{"formula": "ordered Sr0.5Ca0.5O2", "sg": "C2", "case": "+3% biaxial strain in (001), no Poisson relaxation", "xc": "PET-OMat-S (machine-learned potential)", "energy relative to the unstrained structure [meV atom⁻¹]": 13.38, "mean in-plane stress σ∥ (positive = tensile) [GPa]": 4.648}
{"formula": "PbIn2CaBr6", "sg": "R3", "case": "-1.5% [0001] uniaxial strain", "xc": "r²SCAN", "energy relative to the unstrained structure [meV atom⁻¹]": 0.240, "uniaxial stress (tension positive) [GPa]": -0.146}
{"formula": "CdP2", "sg": "Pna21", "case": "-1.5% uniaxial strain along [010]", "xc": "r2SCAN+D3(BJ)", "energy relative to the unstrained structure [meV atom⁻¹]": 0.973, "uniaxial stress (tension positive) [GPa]": -0.890}
{"formula": "NbLa2KO6", "sg": "C2/m", "case": "+3% biaxial strain in (010), no Poisson relaxation", "xc": "PET-OMat-S (machine-learned potential)", "energy relative to the unstrained structure [meV atom⁻¹]": 15.43, "mean in-plane stress σ∥ (positive = tensile) [GPa]": 4.446}
{"formula": "ZnTa2O6", "sg": "P42/mnm", "case": "+3% uniaxial strain along [001], other dimensions held", "xc": "r²SCAN", "energy relative to the unstrained structure [meV atom⁻¹]": 12.09, "uniaxial stress (tension positive) [GPa]": 10.91}
{"formula": "scheelite-type VScO4", "sg": "I41/a", "case": "(001)-plane biaxial strain: -0.75%", "xc": "r²SCAN", "energy relative to the unstrained structure [meV atom⁻¹]": 1.328, "mean in-plane stress σ∥ (positive = tensile) [GPa]": -2.751}
{"formula": "Sn2S3Te", "sg": "P-3m1", "case": "+1% biaxial strain in the (0001) plane, other dimensions held", "xc": "SevenNet-0+D3(BJ) (machine-learned potential)", "energy relative to the unstrained structure [meV atom⁻¹]": 1.982, "mean in-plane stress σ∥ (positive = tensile) [GPa]": 1.285}
{"formula": "TaP", "sg": "I41md", "case": "(001)-plane biaxial strain: -1.6%", "xc": "GGA-PBEsol", "energy relative to the unstrained structure [meV atom⁻¹]": 10.34, "mean in-plane stress σ∥ (positive = tensile) [GPa]": -6.577}
{"formula": "Cs3TlF4", "sg": "R3m", "case": "-1% biaxial strain in the (0001) plane", "xc": "PET-MAD-S 1.6 (machine-learned potential)", "energy relative to the unstrained structure [meV atom⁻¹]": 0.560, "mean in-plane stress σ∥ (positive = tensile) [GPa]": -0.339}
{"formula": "ordered Sn0.25Ge0.625Si0.125", "sg": "P3m1", "case": "+3% [0001] uniaxial strain", "xc": "r²SCAN", "energy relative to the unstrained structure [meV atom⁻¹]": 9.432, "uniaxial stress (tension positive) [GPa]": 3.890}
{"formula": "CdCaK2Sb2", "sg": "P-4m2", "case": "+2.4% uniaxial deformation along [100], cell otherwise fixed", "xc": "r²SCAN", "energy relative to the unstrained structure [meV atom⁻¹]": 2.922, "uniaxial stress (tension positive) [GPa]": 1.097}
{"formula": "Sn5S2Se2Te", "sg": "R3m", "case": "(10-10)-plane biaxial strain: -1.2%", "xc": "r²SCAN", "remark": "doubtful: the cell's symmetry or starting geometry may have kept it from a lower structure", "energy relative to the unstrained structure [meV atom⁻¹]": 7.178, "mean in-plane stress σ∥ (positive = tensile) [GPa]": 0.156}
{"formula": "CuKH2", "sg": "C2/m", "case": "+2% [001] uniaxial strain", "xc": "r²SCAN", "energy relative to the unstrained structure [meV atom⁻¹]": 0.744, "uniaxial stress (tension positive) [GPa]": 0.764}
{"formula": "SnGe7C4", "sg": "P3m1", "case": "+1% uniaxial strain along [11-20]", "xc": "PET-MAD-S 1.6 (machine-learned potential)", "energy relative to the unstrained structure [meV atom⁻¹]": 0.889, "uniaxial stress (tension positive) [GPa]": 1.793}
{"formula": "wurtz-stannite CdAg2SiS4", "case": "(010)-plane biaxial strain: +2.4%", "xc": "GGA-PBEsol", "energy relative to the unstrained structure [meV atom⁻¹]": 6.286, "mean in-plane stress σ∥ (positive = tensile) [GPa]": 1.985}
{"formula": "BeTe", "sg": "F-43m", "case": "(110)-plane biaxial strain: +1.2%", "xc": "vdW-DF3-opt1", "energy relative to the unstrained structure [meV atom⁻¹]": 2.420, "mean in-plane stress σ∥ (positive = tensile) [GPa]": 1.585}
{"formula": "rutile MoO2", "case": "under +1.2% shear between [110] and [001]", "xc": "SevenNet-l3i5 (machine-learned potential)", "energy relative to the unstrained structure [meV atom⁻¹]": 0.078, "stress in shear [GPa]": 0.231}
{"formula": "SnSi6C", "sg": "P-42m", "case": "(001)-plane biaxial strain: -2.4%", "xc": "HSEsol", "energy relative to the unstrained structure [meV atom⁻¹]": 13.19, "mean in-plane stress σ∥ (positive = tensile) [GPa]": -5.015}
{"formula": "SnZnAg2Te4", "sg": "I-4", "case": "(001)-plane biaxial strain: +0.75%", "xc": "LDA", "energy relative to the unstrained structure [meV atom⁻¹]": 0.522, "mean in-plane stress σ∥ (positive = tensile) [GPa]": 0.370}
{"formula": "Zn2Pb3Se5", "sg": "R3m", "case": "(0001)-plane biaxial strain: +1%", "xc": "r2SCAN+rVV10", "energy relative to the unstrained structure [meV atom⁻¹]": 1.318, "mean in-plane stress σ∥ (positive = tensile) [GPa]": 0.770}
{"formula": "TlAgGeF6", "sg": "P312", "case": "(0001)-plane biaxial strain: -4.5%", "xc": "GGA-PBEsol", "energy relative to the unstrained structure [meV atom⁻¹]": 15.45, "mean in-plane stress σ∥ (positive = tensile) [GPa]": -3.003}
{"formula": "ordered Mg0.4Cd0.6Se", "sg": "R-3m", "case": "under +5.4% shear between [1-100] and [11-20]", "xc": "PET-OMAD-S (machine-learned potential)", "energy relative to the unstrained structure [meV atom⁻¹]": 6.682, "stress in shear [GPa]": 1.844}
{"formula": "Ba2MgF6", "sg": "I4/mmm", "case": "+1.5% biaxial strain in the (001) plane, other dimensions held", "xc": "r²SCAN", "energy relative to the unstrained structure [meV atom⁻¹]": 3.360, "mean in-plane stress σ∥ (positive = tensile) [GPa]": 2.324}
{"formula": "TaPd2", "sg": "Cmcm", "case": "+1.6% biaxial strain in the (001) plane", "xc": "MACE-MPA-0 (machine-learned potential)", "remark": "doubtful", "energy relative to the unstrained structure [meV atom⁻¹]": 11.20, "mean in-plane stress σ∥ (positive = tensile) [GPa]": 6.710}
{"formula": "InScY2N4", "sg": "P4/mmm", "case": "-1.5% biaxial strain in (001), no Poisson relaxation", "xc": "GGA-PBEsol", "energy relative to the unstrained structure [meV atom⁻¹]": 8.709, "mean in-plane stress σ∥ (positive = tensile) [GPa]": -7.057}
{"formula": "ordered Mg0.5Zn0.5O", "sg": "R3m", "case": "(0001)-plane biaxial strain: -1%", "xc": "PET-OMAD-S (machine-learned potential)", "energy relative to the unstrained structure [meV atom⁻¹]": 1.810, "mean in-plane stress σ∥ (positive = tensile) [GPa]": -2.465}
{"formula": "In2CuAgTe4", "sg": "I-42m", "case": "(001)-plane biaxial strain: +2%", "xc": "GGA-PBEsol", "energy relative to the unstrained structure [meV atom⁻¹]": 3.607, "mean in-plane stress σ∥ (positive = tensile) [GPa]": 0.914}
{"formula": "NbAs", "sg": "I41md", "case": "(100)-plane biaxial strain: -1.2%", "xc": "SOGGA11", "energy relative to the unstrained structure [meV atom⁻¹]": 4.477, "mean in-plane stress σ∥ (positive = tensile) [GPa]": -2.965}
{"formula": "CuNiRhHf", "sg": "Pmmm", "case": "(001)-plane biaxial strain: +1.6%", "xc": "GGA-PBEsol", "remark": "doubtful", "energy relative to the unstrained structure [meV atom⁻¹]": 6.424}
{"formula": "Ag6SrF8", "sg": "R-3", "case": "+3% [1-100] uniaxial strain", "xc": "PET-MAD-S 1.6 (machine-learned potential)", "energy relative to the unstrained structure [meV atom⁻¹]": 0.262, "uniaxial stress (tension positive) [GPa]": 0.146}
{"formula": "CaO2", "sg": "Immm", "case": "(100)-plane biaxial strain: -0.75%", "xc": "LDA", "energy relative to the unstrained structure [meV atom⁻¹]": 0.758, "mean in-plane stress σ∥ (positive = tensile) [GPa]": -1.358}
{"formula": "Sn3Ca2O8", "sg": "C2/m", "case": "+1% [010] uniaxial strain", "xc": "PET-OMAD-S (machine-learned potential)", "energy relative to the unstrained structure [meV atom⁻¹]": 0.705, "uniaxial stress (tension positive) [GPa]": 1.615}